At the PBEsol+DMFT level, an atomically thin sheet of VSiTe (P4/nmm) (2-layer stack) shows a max. long-lived d moment (PM state) of 0.344 μ_B, a largest unscreened (instantaneous) d-shell local moment of 1.900 μ_B and a ratio of the quasiparticle effective mass to the band mass of 1.321.
At the r2SCAN level, a (11-20) slab of Ni2PtCo4 (R3m) (3.8 Å thick film) shows a net magnetic moment μ of 1.44 μB per atom.
At the SCAN+rVV10 level, Mg-site Bi in NiAs-type magnesium telluride (substitution level 1/24) (remark: doubtful: it includes the strain energy of another functional's geometry) shows a substitutional energy of 3.12 eV.
At the MACE-MPA-0 (machine-learned potential) level, Te-site S in AlZnCu2Te4 (I-42m) (substitution level 1/16) shows a substitutional energy of -0.46 eV.
At the PBEsol level, a (0001) slab of GaSc3 (P63/mmc) (9.8 Å thick film) shows a surface energy of 1.37 J/m^2.
According to SG4, Cu2Ba2O3 (C2/m) has a bulk modulus K of 49 GPa.
According to r2SCAN, Ga-site Cd (site 2 of 2) in AlGa2B2As5 (R3m) (substitution level 1/6) has a lattice constant a of 3.756 angstrom, a length of lattice vector c of 47.35 angstrom, an average of the 4 shortest interatomic distances from the doping site of 2.534 angstrom and an atomic volume change ΔΩ/Ω_0 of 1.043 %.
At the HISS level, Zr4MoHfN6 (Pm) shows a cell volume per atom of 11.4 A^3/atom.
At the HSE12s level, a (001) slab of TiZrSi (I4/mmm) (22.0 Å thick film) shows a calculated band-gap energy of 0.00 eV.
At the r2SCAN level, a neutral Ag vacancy in AgIn2 (Fm-3m) (24-atom cell) (remark: doubtful) shows an electronic DOS in a window of about ±0.4 eV centered on the Fermi energy of 0.353 states/eV per atom.
According to HSE06, a (100) slab of Al5Ag4 (I4/mmm) (4.3 Å thick film) (remark: doubtful) has an electronic DOS in a window of about ±0.2 eV centered on the Fermi energy of 0.186 states/eV per atom.
According to PBEsol, a (10-10) slab of Bi2AgPt (P-3m1) (11.5 Å thick film) has a surface energy of 0.70 J/m^2.
At the PET-MAD-S 1.6 (machine-learned potential) level, a (110) slab of PtRh2V3 (P4/mmm) (3.8 Å thick film) shows a surface energy of 2.64 J/m^2.
At the HSE06 level, Al-site Ga in Al2Ti8CN5 (P-3m1) (doped with 25% gallium) shows an electronic DOS in a window of about ±0.4 eV centered on the Fermi energy of 0.229 states/eV per atom.
According to PBEsol+DMFT, FeGaCu2S4 (C2) has a max. long-lived d moment (PM state) of 3.227 μ_B and a largest unscreened (instantaneous) d-shell local moment of 3.328 μ_B.
At the r2SCAN level, neutral interstitial H in AlPtRuMo5 (Pmm2) (vs. pure elements, 32 atoms/cell) shows an E_f of 0.55 eV.